Relaxed structures from a DFT study of an O vacancy near the interface of nitrided SiO2 on 4H-SiC(11-20)

They can include metastable forms and reference structures, such as a clean host or a free molecule. Learned potentials proposed many of the starting structures, and made any amorphous part.

A periodic cell (C68H4N12O59Si107), relaxed in r2SCAN:
250
Lattice="10.6618 0 0 0 10.0772 0 0.2082 1.0451 27.3764" pbc="T T T"
Si 2.635 0.175 0.597
C 2.725 2.136 0.559
Si 0.95 2.888 0.634
Si 8.015 0.405 0.726
Si 9.951 5.392 0.678
Si 6.198 7.82 0.71
C 6.303 9.694 0.699
Si 6.268 2.86 0.778
Si 4.588 5.292 0.776
Si 0.933 7.848 0.773
N 1.005 9.611 0.849
N 7.854 2.157 0.905
N 6.213 4.612 0.896
N 0.877 4.65 0.852
N 4.624 7.044 0.906
N 10.008 7.142 0.896
C 0.043 2.135 2.131
C 8.935 4.675 2.121
C 3.619 9.666 2.127
Si 0.076 0.246 2.169
Si 5.376 0.271 2.197
C 5.349 2.154 2.242
Si 3.584 2.752 2.2
Si 8.913 2.784 2.172
C 3.584 4.649 2.22
Si 1.82 5.28 2.203
Si 7.166 5.292 2.197
C 1.875 7.161 2.22
C 7.205 7.179 2.151
Si 3.646 7.76 2.208
Si 8.98 7.806 2.178
C 8.963 9.708 2.155
Si 2.721 0.228 3.71
Si 8.071 0.257 3.731
C 2.697 2.127 3.727
C 8.066 2.16 3.747
Si 0.921 2.761 3.722
C 0.938 4.654 3.749
Si 9.824 5.292 3.724
C 9.832 7.192 3.746
Si 6.3 7.808 3.731
C 0.941 9.696 3.738
C 6.288 9.7 3.725
Si 6.273 2.776 3.761
C 6.287 4.67 3.76
Si 4.497 5.283 3.764
C 4.519 7.184 3.766
Si 0.96 7.802 3.754
Si 0.063 0.249 5.281
Si 5.397 0.25 5.269
C 0.054 2.143 5.276
C 5.385 2.146 5.288
Si 3.603 2.762 5.277
Si 8.942 2.771 5.286
C 3.609 4.652 5.295
C 8.943 4.661 5.272
Si 1.831 5.283 5.288
Si 7.168 5.294 5.292
C 1.845 7.18 5.288
C 7.178 7.188 5.273
Si 3.623 7.807 5.291
Si 8.953 7.81 5.281
C 3.617 9.696 5.263
C 8.948 9.698 5.272
C 2.722 2.146 6.823
C 8.053 2.148 6.824
Si 0.945 2.768 6.819
Si 6.275 2.774 6.824
C 0.948 4.656 6.829
C 6.28 4.663 6.834
Si 4.502 5.289 6.833
Si 9.836 5.29 6.816
C 4.508 7.186 6.831
C 9.841 7.184 6.815
Si 0.956 7.807 6.821
Si 6.285 7.812 6.81
C 0.951 9.696 6.824
C 6.28 9.7 6.808
Si 2.726 10.329 6.813
Si 8.058 10.331 6.811
C 7.176 7.192 8.343
Si 8.954 7.807 8.347
C 8.949 9.696 8.347
Si 5.391 10.337 8.343
C 10.721 2.143 8.36
C 5.387 2.154 8.358
Si 3.611 2.774 8.369
Si 8.943 2.768 8.362
C 3.616 4.662 8.376
C 8.947 4.657 8.357
Si 1.84 5.288 8.367
Si 7.172 5.298 8.369
C 1.848 7.183 8.353
Si 3.62 7.813 8.367
C 3.613 9.704 8.357
Si 0.063 10.326 8.367
C 8.048 2.143 9.898
C 2.723 2.153 9.92
Si 0.942 2.762 9.907
Si 6.275 2.789 9.892
C 0.955 4.65 9.91
C 6.285 4.674 9.916
Si 4.509 5.299 9.916
Si 9.837 5.279 9.898
C 4.512 7.196 9.911
C 9.857 7.173 9.872
Si 0.97 7.8 9.89
Si 6.287 7.82 9.879
C 0.952 9.691 9.916
C 6.276 9.711 9.874
Si 2.725 10.331 9.907
Si 8.057 10.327 9.882
C 10.712 2.131 11.442
C 5.392 2.203 11.43
Si 8.926 2.748 11.445
C 8.93 4.636 11.433
C 1.851 7.179 11.427
C 7.195 7.199 11.386
Si 8.978 7.792 11.396
C 8.944 9.685 11.416
Si 5.388 10.374 11.396
Si 3.604 2.795 11.466
C 3.647 4.686 11.474
Si 1.85 5.275 11.451
Si 7.168 5.312 11.462
Si 3.649 7.819 11.465
C 3.61 9.717 11.452
Si 10.717 10.308 11.465
C 6.269 9.774 12.91
C 8.024 2.108 12.998
C 2.678 2.155 13.041
Si 0.901 2.704 13.019
Si 6.279 2.813 13.004
C 0.937 4.62 12.996
Si 9.837 5.227 12.96
C 9.832 7.138 12.974
C 4.611 7.214 13.044
Si 0.967 7.783 12.975
Si 6.413 7.896 12.961
Si 2.7 10.344 13.002
Si 8.052 10.317 12.957
C 6.334 4.744 13.104
Si 4.513 5.334 13.06
C 0.944 9.653 13.059
N 2.034 7.143 14.223
Si 8.572 7.843 14.24
N 10.618 1.907 14.317
N 5.234 2.181 14.27
N 8.96 9.584 14.307
N 3.463 4.661 14.351
Si 1.831 5.426 14.436
Si 5.346 10.492 14.357
Si 9.025 2.593 14.504
Si 3.639 2.903 14.478
C 9.06 4.405 14.503
Si 3.609 7.855 14.477
C 3.651 9.716 14.48
Si 10.584 10.244 14.544
Si 7.435 5.251 14.687
H 3.144 10.077 15.385
N 8.467 6.639 15.457
O 6.327 10.083 15.57
O 0.737 5.427 15.699
H 8.424 2.087 15.758
O 6.424 4.788 15.859
Si 9.747 5.426 15.866
O 4.204 7.336 15.9
O 3.136 2.521 15.999
O 0.391 9.783 16.074
O 4.125 4.668 17.177
Si 6.388 10.015 17.156
Si 5.713 5.011 17.281
Si 3.309 3.297 17.429
O 9.469 5.007 17.409
Si 4.646 7.585 17.431
O 5.149 9.105 17.648
O 7.777 9.36 17.588
O 6.381 1.422 17.747
Si 0.51 9.918 17.705
O 5.841 6.543 17.756
O 0.374 1.397 18.093
O 1.857 3.546 18.065
O 6.357 3.986 18.342
O 1.941 9.398 18.256
O 4.18 2.465 18.524
O 3.425 7.309 18.45
O 10.066 9.095 18.578
Si 5.789 2.528 18.739
Si 0.908 2.617 18.996
Si 9.827 4.973 18.98
Si 8.51 9.249 19.015
O 0.391 5.996 19.295
Si 2.73 8.47 19.332
O 10.277 3.483 19.425
O 7.861 7.978 19.772
O 8.584 5.444 19.918
O 8.255 10.542 19.968
O 3.923 9.268 20.069
O 6.262 2.252 20.24
O 1.778 2.122 20.264
O 1.76 7.86 20.476
Si 0.629 6.745 20.717
Si 8.403 6.829 20.762
Si 7.186 1.151 20.983
O 9.874 7.37 21.213
Si 4.538 9.741 21.481
O 6.13 10.089 21.476
Si 2.334 1.809 21.736
O 3.73 1.014 21.821
O 1.011 5.672 21.875
O 7.44 6.606 22.032
O 8.028 1.93 22.131
O 1.166 0.95 22.47
O 2.642 3.143 22.611
O 9.667 4.082 22.632
O 4.273 8.558 22.551
O 6.989 4.198 22.94
Si 8.309 3.252 23.036
Si 10.826 5.124 23.148
Si 6.826 5.776 23.297
O 5.291 6.287 23.567
Si 4.929 7.864 23.851
O 10.164 6.337 23.957
O 6.383 8.517 24.056
Si 1.024 10.828 24.069
Si 2.316 3.377 24.181
O 1.196 4.523 24.227
O 10.136 10.707 24.441
O 1.915 9.574 24.522
O 8.578 2.774 24.568
O 7.682 5.964 24.669
O 1.655 2.044 24.813
O 8.881 8.242 25.031
O 7.56 10.51 25.008
O 3.597 3.746 25.081
Si 9.092 6.643 25.107
O 4.008 8.21 25.15
Si 8.893 1.321 25.193
Si 7.428 8.921 25.192
Si 2.852 9.168 25.774
Si 4.043 3.997 26.613
O 9.541 6.122 26.574
O 6.912 8.395 26.623
O 3.394 10.49 26.613
O 9.169 1.313 26.778
O 5.597 3.48 26.825
H 0.414 3.622 26.776
O 4.113 5.625 26.842
O 1.885 8.368 26.797
H 5.973 11.086 27.184

A periodic cell (C68H4N12O59Si107, charge +1, net moment 1 μB), relaxed in r2SCAN:
250
Lattice="10.6618 0 0 0 10.0772 0 0.2082 1.0451 27.3764" pbc="T T T"
Si 2.632 0.166 0.596
C 2.723 2.126 0.56
Si 0.948 2.876 0.632
Si 8.015 0.395 0.724
Si 9.95 5.381 0.679
Si 6.195 7.811 0.708
C 6.302 9.684 0.701
Si 6.267 2.848 0.778
Si 4.587 5.281 0.773
Si 0.932 7.837 0.77
N 7.853 2.145 0.908
N 0.874 4.638 0.852
N 6.211 4.6 0.896
N 4.622 7.033 0.907
N 10.007 7.131 0.901
N 1.003 9.6 0.852
C 0.041 2.122 2.132
C 8.933 4.662 2.124
C 3.617 9.654 2.127
Si 0.073 0.234 2.168
Si 5.374 0.258 2.196
C 5.347 2.141 2.244
Si 3.582 2.739 2.197
Si 8.911 2.772 2.172
C 3.582 4.636 2.218
Si 1.819 5.268 2.199
Si 7.164 5.279 2.194
C 1.872 7.148 2.221
C 7.202 7.166 2.153
Si 3.643 7.748 2.205
Si 8.977 7.794 2.179
C 8.961 9.695 2.158
Si 2.718 0.213 3.707
Si 8.068 0.242 3.731
C 2.694 2.112 3.726
Si 0.918 2.746 3.718
C 0.934 4.639 3.748
Si 9.821 5.277 3.722
Si 6.296 7.793 3.729
C 0.938 9.681 3.741
C 6.285 9.685 3.729
C 8.063 2.145 3.751
Si 6.271 2.761 3.759
C 6.284 4.655 3.759
Si 4.493 5.268 3.757
C 4.515 7.169 3.767
C 9.829 7.178 3.752
Si 0.956 7.788 3.752
Si 0.06 0.233 5.279
Si 5.393 0.233 5.268
C 0.05 2.127 5.277
C 5.381 2.128 5.289
Si 3.6 2.744 5.27
Si 8.939 2.755 5.285
C 3.603 4.634 5.29
C 8.938 4.645 5.275
Si 1.826 5.266 5.28
Si 7.163 5.277 5.286
C 1.84 7.164 5.29
C 7.174 7.171 5.278
Si 3.619 7.79 5.287
Si 8.948 7.794 5.284
C 3.613 9.679 5.266
C 8.944 9.682 5.279
C 2.716 2.126 6.821
C 8.048 2.13 6.83
Si 0.941 2.749 6.812
Si 6.27 2.754 6.819
C 0.941 4.638 6.825
C 6.274 4.643 6.828
Si 4.496 5.269 6.82
Si 9.831 5.272 6.812
C 4.503 7.166 6.831
C 9.836 7.167 6.828
Si 0.95 7.79 6.819
Si 6.279 7.793 6.809
C 0.947 9.678 6.829
C 6.277 9.68 6.814
Si 2.722 10.31 6.809
Si 8.054 10.313 6.813
Si 5.387 10.313 8.343
C 5.381 2.129 8.357
C 10.714 2.124 8.361
Si 8.938 2.749 8.362
Si 3.605 2.751 8.359
C 3.607 4.64 8.363
C 8.939 4.639 8.36
Si 1.831 5.269 8.353
Si 7.165 5.273 8.355
C 1.839 7.164 8.358
C 7.171 7.167 8.352
Si 3.615 7.791 8.359
Si 8.945 7.791 8.353
C 3.61 9.681 8.361
C 8.945 9.678 8.361
Si 10.721 10.309 8.365
C 2.713 2.126 9.914
C 8.044 2.127 9.912
Si 0.935 2.743 9.897
Si 6.266 2.754 9.886
C 0.94 4.633 9.898
C 6.275 4.643 9.9
Si 4.499 5.272 9.89
Si 9.827 5.263 9.892
C 4.511 7.169 9.906
C 9.842 7.16 9.902
Si 0.959 7.787 9.889
Si 6.285 7.794 9.879
C 0.948 9.675 9.925
C 6.279 9.68 9.883
Si 2.725 10.308 9.903
Si 8.055 10.311 9.89
C 5.383 2.139 11.424
C 10.706 2.118 11.445
C 3.622 4.646 11.435
C 8.926 4.63 11.447
Si 1.838 5.255 11.419
Si 7.151 5.274 11.431
C 1.851 7.163 11.419
C 7.178 7.173 11.426
Si 3.632 7.792 11.442
Si 8.955 7.798 11.417
C 8.942 9.682 11.446
Si 5.396 10.316 11.406
Si 8.924 2.734 11.453
Si 3.593 2.754 11.451
C 3.611 9.686 11.457
Si 10.724 10.298 11.47
Si 9.857 5.257 12.94
C 2.67 2.132 13.042
C 8.016 2.118 13.037
Si 0.897 2.702 13.007
Si 6.243 2.759 12.977
C 0.937 4.609 12.98
C 6.267 4.649 13.015
Si 4.482 5.279 12.989
C 9.912 7.143 12.978
C 4.549 7.162 13.016
Si 1.019 7.783 12.974
Si 6.302 7.797 12.964
C 6.29 9.685 12.954
Si 2.715 10.326 13.006
Si 8.058 10.296 12.993
C 0.957 9.664 13.081
N 10.578 1.987 14.335
N 5.229 2.133 14.263
N 3.499 4.614 14.311
N 2.015 7.095 14.254
N 7.323 7.119 14.279
N 9.012 9.572 14.337
Si 1.905 5.36 14.39
Si 8.902 7.831 14.375
Si 5.352 10.447 14.381
Si 8.986 2.715 14.534
Si 3.645 2.858 14.473
C 8.986 4.645 14.525
Si 7.22 5.357 14.463
Si 3.599 7.813 14.487
C 3.654 9.677 14.489
Si 10.616 10.309 14.567
H 3.145 10.032 15.396
O 6.366 10.103 15.581
O 0.927 5.145 15.731
H 8.407 2.257 15.815
O 6.473 4.921 15.819
Si 9.992 5.349 15.892
O 4.199 7.295 15.901
O 3.139 2.51 15.997
O 0.426 9.843 16.084
O 4.154 4.667 17.119
Si 5.734 5.035 17.241
Si 6.395 10.003 17.168
Si 3.333 3.308 17.418
O 9.49 5.19 17.397
Si 4.635 7.58 17.433
O 5.133 9.105 17.61
O 7.778 9.323 17.592
Si 0.533 9.96 17.726
O 6.401 1.4 17.773
O 5.839 6.551 17.773
O 0.387 1.441 18.091
O 1.888 3.576 18.062
O 6.407 3.98 18.249
O 1.958 9.434 18.274
O 3.406 7.321 18.444
O 4.212 2.494 18.515
O 10.075 9.133 18.57
Si 5.822 2.549 18.725
Si 0.92 2.664 18.99
Si 9.85 5.057 19
Si 8.521 9.283 19.025
O 10.269 3.542 19.342
O 0.426 6.049 19.318
Si 2.75 8.495 19.344
O 7.876 8.028 19.806
O 8.596 5.507 19.911
O 8.264 10.597 19.942
O 3.969 9.274 20.052
O 6.301 2.322 20.23
O 1.754 2.181 20.276
O 1.785 7.904 20.501
Si 0.656 6.79 20.755
Si 8.419 6.878 20.793
Si 7.203 1.201 20.976
O 9.895 7.411 21.23
Si 4.557 9.773 21.471
O 6.143 10.141 21.457
Si 2.33 1.833 21.738
O 3.729 1.042 21.774
O 1.026 5.701 21.895
O 7.458 6.63 22.049
O 8.053 1.958 22.126
O 1.174 0.955 22.464
O 4.29 8.597 22.545
O 2.641 3.158 22.618
O 9.685 4.101 22.633
O 7.004 4.218 22.939
Si 8.325 3.274 23.045
Si 0.176 5.142 23.167
Si 6.829 5.792 23.306
O 5.292 6.306 23.552
Si 4.934 7.884 23.844
O 10.163 6.352 23.966
O 6.39 8.531 24.052
Si 1.02 10.832 24.065
Si 2.316 3.383 24.19
O 1.206 4.54 24.244
O 10.131 10.714 24.429
O 1.908 9.577 24.52
O 8.588 2.787 24.573
O 7.678 5.979 24.68
O 1.646 2.05 24.811
O 8.884 8.255 25.043
O 7.558 10.522 25.013
O 3.604 3.735 25.082
Si 9.09 6.655 25.117
O 4.007 8.217 25.14
Si 8.896 1.328 25.193
Si 7.429 8.933 25.195
Si 2.847 9.167 25.77
Si 4.045 3.986 26.614
O 9.537 6.119 26.578
O 6.906 8.393 26.62
O 3.39 10.486 26.612
O 9.174 1.309 26.78
O 5.597 3.467 26.827
H 0.409 3.609 26.777
O 4.112 5.614 26.841
O 1.885 8.362 26.795
H 5.971 11.076 27.186

A periodic cell (C68H4N12O59Si107, charge +2), relaxed in r2SCAN:
250
Lattice="10.6618 0 0 0 10.0772 0 0.2082 1.0451 27.3764" pbc="T T T"
Si 2.633 0.183 0.591
C 2.724 2.143 0.557
Si 0.95 2.895 0.628
Si 8.014 0.413 0.72
Si 9.951 5.4 0.677
Si 6.194 7.83 0.704
C 6.3 9.703 0.698
Si 6.269 2.868 0.774
Si 4.586 5.3 0.769
Si 0.932 7.855 0.769
N 7.854 2.164 0.907
N 6.211 4.62 0.896
N 0.875 4.657 0.853
N 4.621 7.052 0.908
N 10.007 7.149 0.902
N 1.003 9.618 0.851
C 0.041 2.143 2.131
C 8.933 4.683 2.125
C 3.616 9.674 2.127
Si 0.073 0.254 2.163
Si 5.373 0.279 2.191
C 5.347 2.162 2.242
Si 3.582 2.759 2.192
Si 8.912 2.792 2.167
C 3.581 4.656 2.217
Si 1.819 5.288 2.197
Si 7.164 5.3 2.191
C 1.871 7.169 2.224
C 7.201 7.187 2.153
Si 3.642 7.768 2.202
Si 8.976 7.815 2.176
C 8.96 9.715 2.157
Si 2.717 0.235 3.701
Si 8.067 0.265 3.724
C 2.693 2.134 3.726
C 8.063 2.167 3.75
Si 0.918 2.768 3.713
C 0.933 4.66 3.749
Si 9.821 5.299 3.719
Si 0.954 7.81 3.75
Si 6.295 7.815 3.725
C 0.937 9.702 3.741
C 6.284 9.707 3.728
Si 6.271 2.783 3.753
C 6.283 4.677 3.76
Si 4.493 5.29 3.753
C 4.515 7.191 3.768
C 9.828 7.199 3.754
Si 0.058 0.257 5.272
Si 5.391 0.257 5.26
C 0.049 2.15 5.277
C 5.38 2.151 5.289
Si 3.599 2.768 5.264
Si 8.939 2.779 5.278
C 3.603 4.657 5.291
C 8.938 4.668 5.278
Si 1.826 5.29 5.277
Si 7.163 5.3 5.282
C 1.838 7.187 5.294
C 7.172 7.194 5.28
Si 3.617 7.814 5.282
Si 8.945 7.818 5.279
C 3.612 9.702 5.266
C 8.943 9.705 5.278
Si 8.051 0.262 6.803
C 2.715 2.15 6.822
C 8.047 2.155 6.829
Si 0.94 2.774 6.806
Si 6.269 2.779 6.812
C 0.941 4.662 6.828
C 6.273 4.668 6.832
Si 4.495 5.294 6.816
Si 9.831 5.297 6.809
C 4.501 7.191 6.834
C 9.834 7.191 6.833
Si 0.949 7.815 6.816
Si 6.276 7.818 6.803
C 0.945 9.703 6.83
C 6.275 9.705 6.813
Si 2.72 10.335 6.802
Si 1.831 5.295 8.349
Si 8.939 7.82 8.345
Si 5.382 10.34 8.333
C 5.379 2.156 8.357
C 10.712 2.151 8.363
Si 3.603 2.777 8.352
Si 8.938 2.777 8.352
C 3.607 4.665 8.366
C 8.939 4.667 8.368
Si 7.164 5.3 8.352
C 1.835 7.19 8.366
C 7.168 7.193 8.357
Si 3.611 7.818 8.355
C 3.606 9.707 8.362
C 8.942 9.705 8.358
Si 10.719 10.335 8.357
C 2.71 2.152 9.915
C 8.042 2.158 9.908
Si 0.934 2.768 9.891
Si 6.262 2.783 9.879
C 0.941 4.659 9.904
C 6.276 4.672 9.907
Si 4.498 5.298 9.886
Si 9.83 5.288 9.892
C 4.504 7.195 9.912
C 9.842 7.185 9.911
Si 0.961 7.816 9.89
Si 6.274 7.823 9.869
C 0.944 9.701 9.927
C 6.274 9.709 9.881
Si 2.72 10.335 9.896
Si 8.048 10.343 9.87
C 10.703 2.144 11.449
C 5.376 2.168 11.423
Si 3.588 2.78 11.445
Si 8.925 2.77 11.435
C 3.625 4.673 11.439
Si 1.842 5.283 11.416
Si 7.153 5.3 11.434
C 1.841 7.19 11.435
C 7.169 7.2 11.432
Si 3.623 7.82 11.44
Si 8.933 7.835 11.386
C 8.936 9.714 11.436
Si 5.381 10.346 11.394
C 8.933 4.666 11.466
C 3.602 9.713 11.458
Si 10.723 10.325 11.463
Si 6.265 7.829 12.946
C 6.277 9.713 12.946
Si 8.026 10.358 12.942
C 2.669 2.157 13.046
C 7.999 2.156 13.008
Si 0.9 2.727 13.001
Si 6.227 2.789 12.97
C 0.944 4.637 12.988
C 6.28 4.681 13.031
Si 4.49 5.302 12.987
Si 9.868 5.273 12.963
C 4.532 7.186 13.025
C 9.918 7.164 13.036
Si 1.032 7.808 12.997
Si 2.715 10.351 13.007
C 0.951 9.688 13.089
Si 8.794 7.978 14.178
N 10.571 2.022 14.344
N 5.233 2.153 14.267
N 3.523 4.631 14.311
N 2.007 7.1 14.289
N 7.319 7.152 14.288
N 8.986 9.654 14.307
Si 1.939 5.362 14.384
Si 5.347 10.466 14.387
Si 8.954 2.691 14.503
Si 3.649 2.873 14.478
Si 7.222 5.376 14.494
Si 3.598 7.834 14.511
C 3.647 9.699 14.495
C 9.005 4.646 14.56
Si 10.625 10.342 14.567
H 3.143 10.06 15.402
O 6.364 10.096 15.574
H 8.375 2.244 15.787
O 1.01 5.029 15.755
O 6.484 4.96 15.849
O 4.213 7.318 15.915
O 3.129 2.529 15.994
Si 10.105 4.893 15.972
O 0.393 9.855 16.08
O 4.149 4.672 17.129
Si 6.408 10.013 17.167
Si 5.725 5.049 17.272
Si 3.337 3.304 17.43
O 9.567 4.969 17.443
Si 4.638 7.604 17.456
O 5.141 9.128 17.624
O 7.786 9.317 17.577
O 6.435 1.422 17.741
Si 0.524 9.96 17.732
O 5.833 6.565 17.797
O 0.374 1.442 18.099
O 1.891 3.549 18.087
O 6.407 3.988 18.262
O 1.957 9.442 18.256
O 4.23 2.477 18.497
O 3.405 7.344 18.455
O 10.074 9.111 18.557
Si 5.839 2.542 18.723
Si 0.964 2.612 19.043
Si 8.519 9.255 19.022
Si 9.891 4.977 19.09
O 0.43 6.024 19.325
Si 2.741 8.519 19.354
O 10.335 3.487 19.483
O 7.874 7.982 19.769
O 8.601 5.466 19.912
O 8.267 10.563 19.941
O 3.945 9.312 20.065
O 6.311 2.292 20.221
O 1.845 2.086 20.268
O 1.762 7.92 20.489
Si 0.654 6.791 20.76
Si 8.409 6.851 20.786
Si 7.214 1.177 20.983
O 9.882 7.399 21.213
Si 4.569 9.754 21.495
O 6.157 10.112 21.456
Si 2.366 1.802 21.771
O 3.768 1.023 21.86
O 1.028 5.706 21.895
O 7.444 6.612 22.036
O 8.067 1.949 22.116
O 1.183 0.944 22.471
O 4.301 8.55 22.532
O 2.641 3.156 22.614
O 9.686 4.107 22.624
O 7.006 4.204 22.931
Si 8.333 3.268 23.039
Si 0.178 5.143 23.17
Si 6.829 5.775 23.308
O 5.296 6.286 23.569
Si 4.938 7.865 23.852
O 10.169 6.357 23.963
O 6.391 8.522 24.05
Si 1.025 10.827 24.074
Si 2.321 3.384 24.19
O 1.207 4.536 24.241
O 10.136 10.709 24.435
O 1.916 9.575 24.524
O 8.599 2.785 24.565
O 7.69 5.968 24.672
O 1.654 2.049 24.811
O 8.882 8.255 25.038
O 7.56 10.524 25.005
O 3.607 3.745 25.079
Si 9.094 6.657 25.114
O 4.012 8.217 25.143
Si 8.898 1.327 25.191
Si 7.429 8.935 25.191
Si 2.855 9.17 25.775
Si 4.047 4.003 26.609
O 9.539 6.129 26.579
O 6.906 8.405 26.621
O 3.394 10.494 26.614
O 9.171 1.319 26.778
O 5.599 3.486 26.825
H 0.409 3.628 26.774
O 4.112 5.631 26.84
O 1.891 8.371 26.802
H 5.97 11.095 27.183

A periodic cell (C68H4N12O59Si107), relaxed in r2SCAN:
250
Lattice="10.6618 0 0 0 10.0772 0 0.2082 1.0451 27.3764" pbc="T T T"
Si 2.625 0.16 0.595
C 2.714 2.12 0.558
Si 0.939 2.869 0.631
Si 8.007 0.389 0.722
Si 9.941 5.375 0.674
Si 6.188 7.804 0.708
C 6.294 9.678 0.699
Si 6.257 2.841 0.777
N 0.866 4.632 0.848
Si 4.578 5.275 0.773
Si 0.926 7.831 0.766
N 0.996 9.594 0.848
N 7.842 2.139 0.905
N 6.202 4.594 0.893
N 4.614 7.026 0.905
N 10.001 7.125 0.895
C 0.031 2.116 2.128
C 8.924 4.656 2.118
C 3.609 9.647 2.125
Si 0.065 0.227 2.167
Si 5.366 0.251 2.197
C 5.337 2.134 2.241
Si 3.572 2.733 2.198
Si 8.902 2.765 2.17
C 3.573 4.63 2.216
Si 1.809 5.261 2.198
Si 7.155 5.272 2.193
C 1.864 7.142 2.217
C 7.195 7.159 2.15
Si 3.635 7.741 2.205
Si 8.97 7.787 2.177
C 8.952 9.688 2.154
Si 2.71 0.206 3.708
Si 8.06 0.235 3.73
C 2.684 2.105 3.724
C 8.054 2.138 3.746
Si 0.908 2.739 3.717
C 0.924 4.632 3.744
Si 9.811 5.27 3.721
C 9.82 7.171 3.747
Si 6.288 7.786 3.731
C 0.929 9.674 3.737
C 6.277 9.678 3.726
Si 6.261 2.754 3.758
C 6.275 4.648 3.755
Si 4.484 5.261 3.758
C 4.507 7.162 3.764
Si 0.947 7.781 3.751
Si 0.051 0.226 5.279
Si 5.385 0.225 5.27
C 0.04 2.12 5.272
C 5.371 2.12 5.285
Si 3.59 2.737 5.271
Si 8.929 2.748 5.284
C 3.594 4.627 5.286
C 8.929 4.638 5.269
Si 1.816 5.26 5.28
Si 7.154 5.269 5.285
C 1.831 7.157 5.286
C 7.165 7.164 5.276
Si 3.61 7.783 5.288
Si 8.94 7.787 5.283
C 3.604 9.672 5.263
C 8.935 9.675 5.275
C 2.707 2.119 6.818
C 8.038 2.123 6.824
Si 0.93 2.743 6.813
Si 6.26 2.745 6.82
C 0.931 4.632 6.819
C 6.263 4.635 6.821
Si 4.486 5.262 6.822
Si 9.819 5.266 6.812
C 4.494 7.158 6.828
C 9.826 7.161 6.82
Si 0.941 7.783 6.819
Si 6.27 7.784 6.814
C 0.938 9.672 6.825
C 6.268 9.672 6.812
Si 2.713 10.302 6.812
Si 8.046 10.306 6.815
Si 5.379 10.302 8.349
C 5.37 2.118 8.352
C 10.704 2.12 8.354
Si 3.594 2.743 8.362
Si 8.927 2.744 8.362
C 3.595 4.632 8.357
C 8.928 4.633 8.353
Si 1.819 5.263 8.355
Si 7.153 5.264 8.353
C 1.83 7.159 8.353
C 7.161 7.158 8.352
Si 3.606 7.783 8.364
Si 8.937 7.783 8.354
C 3.602 9.672 8.358
C 8.936 9.672 8.356
Si 10.712 10.304 8.368
C 2.702 2.118 9.91
C 8.035 2.121 9.904
Si 0.923 2.741 9.898
Si 6.255 2.739 9.887
C 0.927 4.631 9.89
C 6.259 4.629 9.887
Si 4.485 5.262 9.893
Si 9.813 5.262 9.894
C 4.5 7.16 9.907
C 9.83 7.158 9.888
Si 0.946 7.783 9.888
Si 6.277 7.781 9.893
C 0.94 9.672 9.921
C 6.273 9.667 9.883
Si 2.717 10.3 9.907
Si 8.05 10.305 9.895
C 5.371 2.117 11.421
C 10.697 2.12 11.436
C 3.599 4.638 11.425
C 8.917 4.629 11.44
Si 1.815 5.257 11.423
Si 7.141 5.254 11.417
C 7.181 7.148 11.423
C 1.836 7.165 11.415
Si 8.955 7.794 11.42
C 8.934 9.681 11.436
Si 5.396 10.287 11.42
Si 3.581 2.745 11.454
Si 8.912 2.735 11.455
Si 3.623 7.783 11.451
C 3.606 9.677 11.457
Si 10.713 10.301 11.474
C 2.657 2.136 13.039
C 8.007 2.113 13.027
Si 0.883 2.733 13.001
Si 6.239 2.742 12.973
C 0.915 4.629 12.966
C 6.233 4.629 12.983
Si 4.449 5.263 12.989
Si 9.824 5.28 12.965
C 4.535 7.143 13.021
C 9.863 7.176 12.952
Si 6.333 7.711 13.006
Si 0.996 7.788 12.978
C 6.303 9.647 12.97
Si 2.703 10.329 13.004
Si 8.069 10.29 13.003
C 0.947 9.681 13.082
N 2.004 7.094 14.241
N 10.566 2.047 14.319
N 5.22 2.119 14.26
N 3.471 4.608 14.309
N 9.033 9.638 14.344
Si 1.852 5.355 14.423
Si 7.204 5.408 14.393
Si 5.344 10.429 14.377
Si 8.962 2.783 14.523
Si 3.634 2.858 14.475
C 8.957 4.688 14.529
Si 3.578 7.808 14.487
Si 9.175 7.91 14.525
C 3.642 9.673 14.478
Si 10.62 10.388 14.573
H 3.135 10.03 15.386
O 6.34 10.061 15.584
O 0.884 5.116 15.717
H 8.389 2.279 15.789
O 6.411 5.117 15.766
N 9.578 7.168 15.9
O 4.191 7.331 15.915
O 3.146 2.514 16.007
Si 9.937 5.533 15.955
O 0.464 9.96 16.081
O 4.141 4.696 17.107
Si 5.715 5.098 17.213
Si 6.378 10.015 17.172
Si 3.329 3.332 17.418
O 9.545 4.892 17.41
Si 4.605 7.619 17.452
O 5.104 9.143 17.643
O 7.75 9.338 17.604
O 6.401 1.43 17.729
Si 0.516 9.997 17.721
O 5.797 6.587 17.82
O 0.358 1.466 18.138
O 1.899 3.577 18.095
O 6.424 4.011 18.166
O 1.943 9.474 18.275
O 4.234 2.536 18.512
O 3.375 7.354 18.459
O 10.073 9.157 18.569
Si 5.847 2.59 18.679
Si 0.944 2.662 19.034
Si 9.858 4.987 18.985
Si 8.521 9.271 19.011
O 0.399 6.046 19.292
Si 2.707 8.528 19.347
O 10.347 3.539 19.528
O 7.876 8.014 19.793
O 8.592 5.471 19.891
O 8.267 10.582 19.943
O 3.912 9.32 20.072
O 6.343 2.357 20.183
O 1.839 2.123 20.265
O 1.746 7.916 20.497
Si 0.632 6.777 20.722
Si 8.41 6.842 20.756
Si 7.207 1.215 20.945
O 9.873 7.378 21.232
O 6.132 10.167 21.43
Si 4.553 9.78 21.476
Si 2.348 1.822 21.752
O 3.743 1.034 21.874
O 1.025 5.701 21.878
O 7.438 6.608 22.018
O 8.047 1.959 22.117
O 1.165 0.965 22.468
O 4.312 8.575 22.527
O 2.632 3.164 22.619
O 9.67 4.115 22.646
O 6.989 4.205 22.944
Si 8.318 3.271 23.037
Si 0.175 5.155 23.15
Si 6.829 5.785 23.287
O 5.294 6.296 23.561
Si 4.938 7.875 23.836
O 10.18 6.369 23.964
O 6.393 8.523 24.051
Si 1.012 10.836 24.063
Si 2.303 3.388 24.187
O 1.198 4.547 24.237
O 10.125 10.707 24.433
O 1.903 9.583 24.519
O 8.58 2.779 24.567
O 7.689 5.979 24.657
O 1.633 2.056 24.814
O 7.551 10.516 25.018
O 3.592 3.734 25.083
Si 9.096 6.655 25.105
O 4.005 8.219 25.128
O 8.884 8.255 25.052
Si 8.888 1.325 25.19
Si 7.427 8.926 25.196
Si 2.845 9.165 25.763
Si 4.034 3.982 26.613
O 9.532 6.113 26.571
O 6.897 8.386 26.619
O 3.387 10.483 26.611
O 9.166 1.307 26.778
O 5.587 3.462 26.825
H 0.402 3.604 26.774
O 4.103 5.61 26.84
O 1.883 8.359 26.79
H 5.962 11.069 27.185
